Relaxed structures from a DFT study of Bi on As's site at the As core of the Frank partial of vacancy type in GaAs (F-43m)

They can include metastable forms and reference structures, such as a clean host or a free molecule. Learned potentials proposed many of the starting structures, and made any amorphous part.

The defect in the dipole's cell (As307BiGa308, charge +2), relaxed in r2SCAN:
616
Lattice="21.3215 -21.2769 -1.8854 20.0624 21.2769 1.9412 0 0 16.0337" pbc="T T T"
Ga 10.263 -3.704 -0.059
Ga 23.968 -14.352 0.03
As 23.993 -11.889 0.041
Ga 26.314 -11.063 0.029
As 26.302 -8.598 0.04
As 19.39 -8.509 0.049
Ga 21.712 -7.767 0.046
Ga 14.82 -7.411 0.044
Ga 7.864 -6.689 0.028
As 21.715 -5.321 0.043
As 14.848 -4.973 0.04
Ga 24.017 -4.558 0.04
Ga 17.196 -4.348 0.048
As 7.898 -4.222 0.015
Ga 3.35 -3.002 0.022
As 24.103 -2.123 0.032
Ga 29.53 -1.679 0.036
Ga 19.561 -1.185 0.049
Ga 26.363 -1.227 0.016
Ga 12.608 -0.738 0.045
As 3.482 -0.522 0.038
As 37.716 -0.348 0.039
As 19.114 -18.347 0.079
Ga 21.499 -17.587 0.079
As 21.606 -15.126 0.051
Ga 16.957 -14.11 0.062
As 17.015 -11.646 0.056
As 30.836 -11.099 0.085
Ga 19.361 -10.959 0.053
Ga 12.44 -10.43 0.063
As 12.454 -7.975 0.072
Ga 28.507 -7.546 0.073
As 33.078 -7.381 0.058
Ga 35.296 -6.218 0.061
As 28.491 -5.154 0.056
Ga 30.547 -3.853 0.059
As 35.288 -3.706 0.053
Ga 37.651 -2.839 0.052
As 17.243 -1.924 0.061
As 12.634 1.627 0.854
Ga 9.343 7.717 1.784
As 7.373 6.138 1.926
As 14.108 7.692 1.889
Ga 16.365 8.607 1.946
Ga 11.708 11.426 1.943
As 21.045 17.546 1.949
As 25.122 -15.164 2.049
Ga 27.455 -14.307 2.019
As 27.496 -11.796 2.049
Ga 25.158 -7.782 2.049
As 8.964 -7.599 2.04
Ga 11.314 -7.002 2.047
As 25.153 -5.328 2.048
As 11.321 -4.514 2.048
Ga 13.723 -4.137 2.039
As 4.493 -3.881 2.023
Ga 6.875 -3.242 2.032
As 20.687 -2.03 2.044
As 27.716 -1.937 2.048
As 13.69 -1.722 2.042
Ga 22.996 -1.264 2.04
Ga 16.077 -1.088 2.04
As 7.133 -0.742 2.035
As 34.069 -0.297 2.034
Ga 4.796 0.275 2.007
Ga 38.954 0.453 2.042
Ga 31.872 0.993 2.022
As 22.981 1.164 2.029
As 16.227 1.313 2.045
Ga 25.291 1.94 2.024
Ga 18.509 2.097 2.026
As 4.966 2.783 1.992
Ga 7.37 3.538 2.015
As 32.16 3.471 2.01
Ga 34.546 4.025 2.013
As 25.295 4.346 2.008
As 18.499 4.525 1.997
Ga 27.644 4.911 2.007
Ga 20.805 5.294 1.995
As 34.663 6.508 1.999
As 27.729 7.342 1.991
As 20.849 7.731 1.977
Ga 30.109 7.842 1.994
Ga 23.167 8.462 1.982
As 30.134 10.297 1.985
As 23.193 10.903 1.971
As 16.35 11.049 1.957
Ga 25.534 11.573 1.976
Ga 18.653 11.869 1.966
As 25.562 14.017 1.965
As 18.655 14.323 1.952
Ga 20.992 15.089 1.959
As 22.684 -18.421 2.086
Ga 17.945 -17.496 2.081
As 18.078 -15.019 2.065
Ga 20.44 -14.286 2.059
As 20.496 -11.823 2.057
As 13.561 -11.354 2.057
Ga 22.832 -11.059 2.05
Ga 15.912 -10.731 2.061
Ga 29.669 -10.542 2.104
As 22.851 -8.6 2.051
As 15.933 -8.278 2.059
As 29.752 -8.093 2.08
Ga 18.281 -7.637 2.056
Ga 31.895 -6.732 2.069
As 18.3 -5.197 2.054
Ga 20.616 -4.469 2.05
Ga 27.395 -4.36 2.061
As 31.886 -4.234 2.06
Ga 34.062 -2.91 2.052
Ga 13.929 5.293 2.067
As 11.49 4.815 2.391
As 12.682 1.556 3.341
As 10.815 6.97 3.543
Ga 12.899 8.325 3.862
As 12.911 10.751 3.931
As 15.163 14.268 3.945
As 17.509 17.599 3.943
Ga 19.877 18.39 3.948
As 19.969 20.866 3.935
Ga 12.448 -10.416 4.045
As 12.457 -7.96 4.028
Ga 7.867 -6.679 4.048
As 35.286 -3.728 4.049
Ga 3.35 -2.987 4.016
As 17.233 -1.909 4.033
Ga 29.53 -1.69 4.015
Ga 19.552 -1.174 4.031
As 3.492 -0.501 3.987
As 37.712 -0.355 4.043
Ga 1.158 0.382 3.983
As 30.533 0.498 4.031
Ga 35.363 0.516 4.03
As 26.388 1.145 4.043
Ga 21.847 2.009 4.027
Ga 15.025 2.145 3.969
As 8.54 2.584 4.028
As 35.624 3.044 4.021
Ga 3.748 3.635 3.978
As 28.734 4.106 4.03
As 21.898 4.442 4.007
As 15.135 4.538 4.018
Ga 31.124 4.467 4.027
Ga 24.211 5.179 4.022
Ga 17.415 5.358 4.007
As 31.22 6.922 4.004
Ga 33.585 7.465 4.006
As 24.274 7.607 3.987
As 17.447 7.787 3.966
Ga 26.617 8.254 3.974
Ga 19.75 8.582 3.983
As 26.649 10.686 3.974
As 19.769 11.027 3.974
Ga 29.025 11.219 3.986
Ga 15.159 11.796 3.951
Ga 22.094 11.778 3.977
As 22.125 14.231 3.965
Ga 24.477 14.928 3.974
Ga 17.484 15.133 3.952
As 19.113 -18.351 4.089
Ga 21.498 -17.594 4.092
As 21.588 -15.131 4.071
Ga 23.939 -14.354 4.06
Ga 16.959 -14.116 4.069
As 23.976 -11.891 4.062
As 17.019 -11.651 4.063
Ga 26.287 -11.055 4.055
Ga 19.366 -10.962 4.065
As 26.294 -8.594 4.059
As 19.392 -8.511 4.061
Ga 21.716 -7.771 4.061
Ga 28.508 -7.563 4.081
Ga 14.818 -7.383 4.063
As 33.084 -7.447 4.053
Ga 35.288 -6.249 4.06
As 21.716 -5.324 4.057
As 28.495 -5.17 4.067
As 14.836 -4.938 4.067
Ga 24.019 -4.565 4.058
Ga 17.188 -4.334 4.052
As 7.902 -4.207 4.053
Ga 30.549 -3.864 4.067
Ga 37.645 -2.85 4.058
As 24.097 -2.128 4.053
Ga 26.356 -1.233 4.058
Ga 12.667 -0.779 4.077
Ga 8.241 0.071 4.124
As 19.539 1.259 4.058
Ga 10.265 -3.678 4.151
Ga 10.976 3.203 4.168
As 10.338 -1.25 4.785
Ga 28.607 1.819 4.791
Ga 9.54 7.346 5.72
As 7.352 6.13 5.873
As 13.982 7.536 5.895
As 9.61 9.896 5.867
Ga 11.696 11.339 5.934
Ga 27.488 -14.331 6.02
As 27.508 -11.827 6.047
Ga 29.729 -10.679 6.01
As 29.792 -8.2 6.037
As 8.984 -7.605 6.047
As 4.468 -3.876 6.026
Ga 6.832 -3.202 6.045
As 20.646 -2.032 6.049
Ga 22.96 -1.27 6.046
Ga 16.192 -1.032 6.049
As 34.128 -0.336 6.041
Ga 4.659 0.312 6.011
Ga 38.961 0.447 6.048
Ga 31.932 0.867 6.032
As 22.928 1.158 6.031
Ga 25.208 1.909 6.029
Ga 18.371 2.11 6.045
As 4.945 2.797 5.979
As 32.158 3.403 6.019
Ga 7.353 3.582 5.993
Ga 34.532 4.014 6.023
As 25.328 4.335 6.014
As 18.496 4.534 6.027
Ga 27.665 5.046 6.011
Ga 13.887 5.09 6.026
Ga 20.804 5.284 6.015
As 34.663 6.499 6.013
As 27.718 7.441 5.997
As 20.861 7.724 5.983
Ga 30.115 7.862 6.001
Ga 16.249 8.525 5.953
Ga 23.176 8.466 5.99
As 30.144 10.313 5.993
As 23.2 10.905 5.982
As 16.293 10.985 5.958
Ga 25.545 11.558 5.987
Ga 18.607 11.841 5.968
As 25.57 14.009 5.979
As 18.635 14.301 5.959
Ga 20.978 15.081 5.964
As 21.042 17.543 5.952
As 22.693 -18.422 6.099
Ga 17.943 -17.495 6.089
As 25.14 -15.169 6.057
As 18.074 -15.017 6.078
Ga 20.435 -14.286 6.078
As 20.5 -11.823 6.074
As 13.55 -11.333 6.062
Ga 22.838 -11.059 6.076
Ga 15.909 -10.742 6.063
As 22.857 -8.601 6.07
As 15.931 -8.294 6.056
Ga 25.169 -7.788 6.074
Ga 18.274 -7.636 6.061
Ga 11.366 -7.119 6.058
Ga 31.902 -6.771 6.053
As 25.16 -5.335 6.067
As 18.287 -5.197 6.058
As 11.411 -4.687 6.058
Ga 20.602 -4.469 6.054
Ga 27.416 -4.397 6.085
As 31.894 -4.262 6.059
Ga 13.736 -4.011 6.066
Ga 34.077 -2.943 6.055
As 27.733 -1.964 6.064
As 13.839 -1.552 6.087
As 6.916 -0.667 6.058
As 16.027 1.373 6.08
As 12.11 3.421 6.29
As 10.377 -1.216 7.312
Ga 28.607 1.817 7.264
As 10.71 6.838 7.751
Ga 8.329 0.167 7.929
Ga 12.824 8.213 7.897
As 12.883 10.673 7.937
As 17.508 17.595 7.949
As 19.993 20.868 7.943
Ga 7.873 -6.675 8.041
As 14.843 -4.965 8.043
As 7.917 -4.205 8.024
Ga 10.276 -3.649 7.959
Ga 3.353 -2.982 8.03
As 24.087 -2.122 8.049
Ga 29.53 -1.701 8.043
Ga 26.346 -1.228 8.036
As 3.493 -0.496 8.038
Ga 1.159 0.382 8.019
As 30.53 0.491 8.029
As 26.386 1.15 8.022
As 19.548 1.256 8.022
Ga 21.852 2.008 8.035
As 8.581 2.785 7.998
As 35.625 3.04 8.027
Ga 3.764 3.631 7.986
As 28.733 4.111 7.998
As 21.903 4.441 8.022
Ga 31.124 4.467 8.005
Ga 24.214 5.18 8.002
Ga 17.394 5.351 8.04
As 31.22 6.923 8.004
Ga 33.581 7.479 8.009
As 24.277 7.607 7.996
As 17.441 7.78 7.954
Ga 26.619 8.251 8.018
Ga 19.743 8.579 7.972
As 26.651 10.682 8
As 19.757 11.023 7.972
Ga 29.024 11.217 7.996
Ga 15.122 11.767 7.952
Ga 22.085 11.777 7.979
As 15.149 14.249 7.952
As 22.117 14.23 7.97
Ga 24.467 14.931 7.974
Ga 17.473 15.125 7.959
Ga 19.881 18.391 7.954
As 19.115 -18.347 8.094
Ga 21.5 -17.589 8.096
As 21.605 -15.128 8.08
Ga 23.966 -14.359 8.074
Ga 16.957 -14.11 8.08
As 24.008 -11.896 8.079
As 17.015 -11.645 8.073
Ga 26.339 -11.081 8.082
Ga 19.361 -10.958 8.073
Ga 12.441 -10.426 8.078
As 26.326 -8.619 8.076
As 19.387 -8.507 8.067
As 12.455 -7.97 8.086
Ga 21.709 -7.765 8.067
Ga 28.582 -7.665 8.084
Ga 14.819 -7.402 8.052
As 33.08 -7.447 8.06
Ga 35.286 -6.25 8.07
As 21.706 -5.319 8.06
As 28.54 -5.244 8.071
Ga 24.007 -4.557 8.06
Ga 17.187 -4.33 8.061
Ga 30.557 -3.874 8.062
As 35.286 -3.729 8.065
Ga 37.646 -2.852 8.065
As 17.228 -1.906 8.075
Ga 19.547 -1.176 8.064
Ga 12.691 -0.616 8.076
As 37.712 -0.358 8.055
Ga 35.363 0.513 8.051
Ga 10.702 4.322 8.051
As 15.121 4.517 8.054
Ga 14.939 2.115 8.192
As 12.586 1.714 8.863
Ga 9.45 7.518 9.703
As 7.364 6.129 9.908
As 14.082 7.66 9.907
As 9.58 9.973 9.929
Ga 11.711 11.344 9.941
Ga 27.517 -14.388 10.045
Ga 27.41 -4.386 10.042
As 4.504 -3.87 10.028
Ga 6.888 -3.216 10.023
As 27.716 -1.956 10.037
As 13.7 -1.748 10.05
As 7.162 -0.705 9.998
As 34.069 -0.301 10.048
Ga 4.807 0.278 10.014
Ga 31.872 0.989 10.035
As 22.975 1.169 10.043
Ga 25.285 1.945 10.036
As 4.967 2.781 10.002
As 32.16 3.468 10.025
Ga 7.365 3.554 9.987
Ga 34.546 4.023 10.027
As 25.293 4.35 10.024
As 18.507 4.523 10.042
Ga 27.643 4.911 10.022
Ga 20.808 5.295 10.028
As 34.663 6.507 10.015
As 27.731 7.342 10.007
As 20.856 7.732 9.981
Ga 30.111 7.842 10.01
Ga 23.172 8.466 9.993
Ga 16.337 8.595 9.95
As 30.136 10.297 10.001
As 23.199 10.907 9.984
As 16.313 11.032 9.961
Ga 25.539 11.58 9.99
Ga 18.625 11.863 9.972
As 25.571 14.026 9.978
As 18.645 14.317 9.965
Ga 20.986 15.09 9.972
As 21.046 17.549 9.963
As 22.686 -18.426 10.102
Ga 17.946 -17.495 10.098
As 25.154 -15.188 10.081
As 18.077 -15.017 10.084
Ga 20.439 -14.286 10.083
As 27.534 -11.874 10.108
As 20.499 -11.823 10.076
As 13.559 -11.354 10.071
Ga 22.837 -11.058 10.074
Ga 29.76 -10.754 10.106
Ga 15.909 -10.728 10.074
As 22.854 -8.6 10.067
As 15.928 -8.275 10.07
As 29.822 -8.248 10.117
Ga 25.165 -7.785 10.065
As 8.966 -7.6 10.052
Ga 18.274 -7.631 10.07
Ga 11.313 -6.998 10.059
Ga 31.911 -6.764 10.067
As 25.157 -5.332 10.057
As 18.291 -5.191 10.067
As 11.325 -4.513 10.057
Ga 20.606 -4.462 10.065
As 31.895 -4.258 10.06
Ga 13.732 -4.146 10.055
Ga 34.065 -2.918 10.06
As 20.674 -2.024 10.06
Ga 22.984 -1.258 10.055
Ga 16.071 -1.079 10.074
Ga 38.955 0.453 10.053
As 16.245 1.319 10.071
Ga 18.517 2.094 10.051
Ga 14.007 5.26 10.063
As 11.607 4.671 10.394
As 12.768 1.44 11.389
As 10.888 6.766 11.504
Ga 12.9 8.291 11.899
As 19.967 20.864 11.948
As 12.456 -7.965 12.04
As 28.503 -5.178 12.048
Ga 3.35 -3.001 12.021
Ga 29.531 -1.691 12.019
As 3.485 -0.523 11.981
Ga 1.159 0.379 11.992
As 30.533 0.498 12.045
Ga 35.365 0.519 12.043
As 26.39 1.145 12.049
Ga 21.855 2.008 12.049
Ga 15.047 2.126 12.008
As 8.542 2.513 12.003
As 35.625 3.046 12.036
Ga 3.755 3.611 11.995
As 28.735 4.107 12.045
As 21.903 4.441 12.035
Ga 31.125 4.467 12.041
Ga 24.215 5.18 12.044
Ga 17.395 5.352 12.046
As 31.219 6.922 12.02
Ga 33.584 7.465 12.022
As 24.274 7.608 12.001
As 17.466 7.784 11.956
Ga 26.617 8.255 11.988
Ga 19.764 8.582 11.984
As 12.883 10.734 11.972
As 26.65 10.687 11.988
As 19.765 11.028 11.977
Ga 29.025 11.219 12
Ga 15.139 11.783 11.965
Ga 22.092 11.782 11.985
As 22.129 14.237 11.976
As 15.157 14.261 11.962
Ga 24.482 14.936 11.983
Ga 17.48 15.13 11.966
As 17.507 17.597 11.958
Ga 19.875 18.388 11.961
As 19.118 -18.346 12.106
Ga 21.505 -17.595 12.109
As 21.602 -15.131 12.088
Ga 23.96 -14.36 12.077
Ga 16.955 -14.114 12.085
As 23.991 -11.895 12.078
As 17.014 -11.649 12.077
Ga 26.31 -11.066 12.083
Ga 19.36 -10.959 12.078
Ga 12.446 -10.419 12.059
As 26.303 -8.603 12.07
As 19.389 -8.508 12.072
Ga 21.712 -7.766 12.07
Ga 28.519 -7.574 12.054
Ga 14.818 -7.393 12.083
As 33.109 -7.34 12.086
Ga 7.862 -6.685 12.055
Ga 35.321 -6.197 12.077
As 21.714 -5.32 12.066
As 14.839 -4.953 12.085
Ga 24.016 -4.559 12.061
Ga 17.187 -4.338 12.074
As 7.896 -4.215 12.051
Ga 30.553 -3.863 12.056
As 35.297 -3.694 12.067
Ga 37.657 -2.832 12.073
As 24.098 -2.124 12.059
As 17.234 -1.914 12.058
Ga 19.552 -1.177 12.057
Ga 26.36 -1.234 12.055
Ga 12.683 -0.856 12.109
As 37.718 -0.344 12.059
Ga 8.23 0.022 12.12
As 19.55 1.255 12.081
Ga 11.018 2.988 12.107
As 15.1 4.525 12.085
Ga 10.262 -3.705 12.161
As 10.334 -1.285 12.798
Ga 28.607 1.82 12.803
Ga 9.841 6.003 13.571
As 7.378 5.868 13.885
As 14.084 7.632 13.915
Ga 27.57 -14.363 14.033
As 4.454 -3.894 14.041
Ga 6.819 -3.245 14.049
As 6.884 -0.728 14.046
Ga 4.62 0.242 14.026
Ga 31.932 0.872 14.045
Ga 25.216 1.904 14.043
As 4.909 2.703 14.003
Ga 7.308 3.393 13.991
As 32.158 3.407 14.034
Ga 34.532 4.016 14.039
As 25.335 4.331 14.03
Ga 27.669 5.049 14.026
Ga 20.801 5.286 14.038
As 34.66 6.501 14.029
As 27.714 7.443 14.014
As 20.86 7.725 13.995
Ga 30.112 7.862 14.017
Ga 23.176 8.464 14.004
Ga 16.347 8.573 13.952
As 30.141 10.313 14.009
As 23.195 10.903 13.993
As 16.319 11.025 13.971
Ga 11.774 11.498 13.995
Ga 25.541 11.555 13.999
Ga 18.629 11.858 13.976
As 25.564 14.006 13.992
As 18.645 14.315 13.973
Ga 20.985 15.085 13.976
As 21.043 17.543 13.966
As 22.699 -18.42 14.119
Ga 17.944 -17.493 14.106
As 25.188 -15.173 14.058
As 18.074 -15.015 14.092
Ga 20.434 -14.285 14.087
As 20.495 -11.822 14.082
As 27.553 -11.823 14.06
As 13.548 -11.333 14.079
Ga 22.83 -11.055 14.077
Ga 15.908 -10.744 14.082
Ga 29.683 -10.471 14.103
As 22.853 -8.596 14.075
As 15.932 -8.297 14.077
As 29.743 -8.039 14.086
Ga 25.161 -7.776 14.072
As 8.976 -7.609 14.061
Ga 18.275 -7.641 14.078
Ga 11.362 -7.14 14.073
Ga 31.896 -6.701 14.088
As 25.158 -5.324 14.067
As 18.293 -5.203 14.074
As 11.409 -4.713 14.071
Ga 20.608 -4.473 14.071
Ga 27.411 -4.378 14.063
As 31.88 -4.207 14.078
Ga 13.74 -4.052 14.092
Ga 34.078 -2.919 14.075
As 20.657 -2.037 14.067
As 27.744 -1.95 14.054
As 13.841 -1.597 14.121
Ga 22.972 -1.272 14.062
Ga 16.193 -1.057 14.082
As 34.132 -0.322 14.059
Ga 38.967 0.453 14.066
As 22.936 1.155 14.051
As 16.049 1.352 14.103
Ga 18.392 2.104 14.07
As 18.488 4.53 14.055
Ga 13.855 5.221 14.057
As 9.726 10.113 14.103
As 11.511 4.268 14.154
As 10.315 -1.277 15.322
Ga 28.607 1.826 15.276
Bi 10.533 7.802 15.383
Ga 13.088 8.53 15.903
Ga 8.228 0.031 15.974
Ga 1.16 0.383 16.04
As 30.532 0.508 16.046
As 19.557 1.248 16.045
As 26.393 1.151 16.04
As 35.625 3.045 16.044
Ga 3.774 3.622 16.003
As 28.734 4.117 16.015
As 21.91 4.437 16.035
Ga 31.126 4.469 16.023
Ga 24.22 5.177 16.017
Ga 17.352 5.356 16.043
As 31.218 6.924 16.021
Ga 33.58 7.48 16.027
As 24.272 7.604 16.015
As 17.455 7.785 15.977
Ga 26.615 8.25 16.036
Ga 19.758 8.576 15.994
As 26.644 10.68 16.016
As 13.008 10.913 15.99
As 19.76 11.023 15.987
Ga 29.017 11.214 16.012
Ga 22.085 11.772 15.995
Ga 15.241 11.889 15.987
As 22.113 14.224 15.986
As 15.196 14.338 15.975
Ga 24.461 14.918 15.99
Ga 17.515 15.17 15.979
As 17.528 17.628 15.967
Ga 19.897 18.405 15.972
As 20.002 20.877 15.959
Ga 35.366 0.52 16.071
Ga 21.861 2.004 16.055
As 8.493 2.555 16.059
As 15.029 4.542 16.071
Ga 14.993 2.151 16.182
Ga 10.854 3.353 16.326
